Calculated properties

formula, space group, functional, remark, DOS within ~0.4 eV of E_F [states/eV per atom]
simple hexagonal tin, -, LDA, -, 0.486
Mn2PtNi3, "P4/mmm, #123", GGA-PBEsol, doubtful, 1.160